Calculated properties

Crystal, Case, Theory, Remark, Result
S substituting for Al at the Σ7 (321)[-111] symmetric tilt grain boundary in CsCl-type RuAl, "substituting for Al 1.5 Å from the boundary plane, one solute atom per 1.00 nm²", r²SCAN, not checked against measurements, segregation energy relative to a substitutional site in bulk RuAl (negative = favorable segregation) -0.36 eV
Cl substituting for Ru at the metastable form of the coincidence interface of RuAl(110) with O-terminated α-quartz SiO2(0001), "area per solute 1.26 nm², supercell with 10:6 surface cells, rotation angle 0°, in-plane strains in SiO2 of 1.1% and -1%", r²SCAN, "not checked against measurements; an idealized interface, with no sites tried inside the SiO2; the partner has distorted; the clean interface may be only metastable; a lower, rearranged form isn't counted; the host has moments that may be an artifact; the interface was relaxed in a higher electronic state; the solute relaxes over 1 Å off that site", "ΔE_seg for the lowest-energy segregation site, bulk RuAl substitutional reference (negative = attractive) -4.70 eV"